- Cs₆MgTe₄ (P6₃mc): r2SCAN+rVV10 volume 49 Å3/atom
- CaGeN2 (I-42d): TASK calculated direct–fundamental bandgap difference (TASK) 0.00 eV